Calculated properties

| Formula | Case | Method | Remark | Result |
|---|---|---|---|---|
| an isolated pair of neutral Fe and La atoms | lowest electronic state found, relative to the separate atoms | scalar-relativistic PBE0 | not checked against measurements | interaction potential at an internuclear distance of 0.7 Å 660.2 eV; interaction potential at an internuclear distance of 0.8 Å 388.8 eV; interaction potential at an internuclear distance of 0.9 Å 227.2 eV; interaction potential at an internuclear distance of 1 Å 133.0 eV; interaction potential at an internuclear distance of 1.1 Å 78.21 eV; interaction potential at an internuclear distance of 1.2 Å 45.78 eV |
| isolated neutral Ca–La atom pair | lowest electronic state found, relative to the separate atoms | scalar-relativistic MP2 | not checked against measurements; less sure, as one determinant describes the pair poorly | interaction potential at an internuclear distance of 2.2 Å 2.923 eV; interaction potential at an internuclear distance of 2.4 Å 1.852 eV; interaction potential at an internuclear distance of 2.8 Å 0.743 eV |